{"compound": "S atom migrating along Si(0)–Si(II)–O in Si(001)–SiO₂ interface model A (entry 52, 2.40 Å Si–Si bond, 148° Si–O–Si angle) strained by -1.5%", "method": "r²SCAN (VASP, on a learned potential's structure)", "E_mig [eV]": 3.27}